{"formula": "Zr3Mo3Ge2Si", "sg": "P-62m", "xc": "MACE-MPA-0 (machine-learned potential)", "wavenumber of the lowest-lying optical phonon at the Brillouin zone centre (negative if imaginary) [cm^-1]": 113.0}
{"formula": "Mo₃CAs", "sg": "Cmcm, no. 63", "xc": "PET-OMAD-S (machine-learned potential)", "wavenumber of the lowest-lying optical phonon at the Brillouin zone centre (negative if imaginary) [cm^-1]": 81.98}
{"formula": "Ni₅Si₂", "sg": "C2/c, no. 15", "xc": "MACE-MPA-0 (machine-learned potential)", "wavenumber of the lowest-lying optical phonon at the Brillouin zone centre (negative if imaginary) [cm^-1]": 54.13}
{"formula": "MgPt₄Ag", "sg": "F4̄3m, no. 216", "xc": "PET-OMat-S (machine-learned potential)", "wavenumber of the lowest-lying optical phonon at the Brillouin zone centre (negative if imaginary) [cm^-1]": -31.70}
{"formula": "Au₄Cu₃", "sg": "Immm, no. 71", "xc": "EAM (force field)", "remark": "doubtful: it relaxed to a cell whose proportions differ from the given one's by over 8%", "wavenumber of the lowest-lying optical phonon at the Brillouin zone centre (negative if imaginary) [cm^-1]": 38.25}
{"formula": "CdSnSeTe", "case": "sheet, biaxial in-plane strain ε = -1%", "xc": "PBEsol", "wavenumber of the lowest-lying optical phonon at the Brillouin zone centre (negative if imaginary) [cm^-1]": 13.52}
{"formula": "C₂Cl₁₆Si₆", "sg": "P1̄, no. 2", "xc": "PET-MAD-S 1.6+D3(BJ) (machine-learned potential)", "wavenumber of the lowest-lying optical phonon at the Brillouin zone centre (negative if imaginary) [cm^-1]": 30.97}
{"formula": "Sr₂VPtO₆", "sg": "Fm3̄m, no. 225", "xc": "PET-OMAD-S (machine-learned potential)", "wavenumber of the lowest-lying optical phonon at the Brillouin zone centre (negative if imaginary) [cm^-1]": -155.2}
{"formula": "Fe₃InCd₂", "sg": "P4/mmm, no. 123", "xc": "SevenNet-l3i5 (machine-learned potential)", "wavenumber of the lowest-lying optical phonon at the Brillouin zone centre (negative if imaginary) [cm^-1]": 69.77}
{"formula": "Nb₃Mo₂Cu", "sg": "P4/mmm, no. 123", "xc": "HISS", "wavenumber of the lowest-lying optical phonon at the Brillouin zone centre (negative if imaginary) [cm^-1]": 65.66}
{"formula": "Cd2SSe", "case": "sheet", "xc": "r²SCAN", "wavenumber of the lowest-lying optical phonon at the Brillouin zone centre (negative if imaginary) [cm^-1]": 58.89}
{"formula": "YOs2Ge2", "sg": "I4/mmm", "xc": "PBEsol", "wavenumber of the lowest-lying optical phonon at the Brillouin zone centre (negative if imaginary) [cm^-1]": 83.14}
{"formula": "TaRuCo₂", "sg": "P4/mmm, no. 123", "case": "+1.2% [100] uniaxial strain", "xc": "PET-OMAD-S (machine-learned potential)", "wavenumber of the lowest-lying optical phonon at the Brillouin zone centre (negative if imaginary) [cm^-1]": 145.7}
{"formula": "CoIr₂Al₄", "sg": "C2/m, no. 12", "xc": "SevenNet-l3i5 (machine-learned potential)", "wavenumber of the lowest-lying optical phonon at the Brillouin zone centre (negative if imaginary) [cm^-1]": 37.46}
{"formula": "C₁₀H₆N₄O₄", "sg": "Fmmm, no. 69", "case": "at a pressure of 1 GPa", "xc": "PET-MAD-S 1.6+D3(BJ) (machine-learned potential)", "wavenumber of the lowest-lying optical phonon at the Brillouin zone centre (negative if imaginary) [cm^-1]": 94.40}
{"formula": "AuPTe₂", "sg": "Pm, no. 6", "xc": "rev-vdW-DF2", "wavenumber of the lowest-lying optical phonon at the Brillouin zone centre (negative if imaginary) [cm^-1]": 41.75}